Crystal & System & Theory & Remark & Estimated asymptotic outward kinetic energy of Ga(NH2) for an initial recoil energy of 13.35 eV [eV] \\
\hline
GaN(10-10), with one NH2 on each top Ga and one H on each top N & recoil ejection of Ga(NH2) from the surface, kick along the outward normal to the group Ga(NH2) as a whole, which has 3 Ga-N bonds to the surface and whose Ga lies 2.47 Å below the highest atom, 0.99 nm² cell at 0 K & r²SCAN molecular dynamics & not checked against measurements & 1.28 \\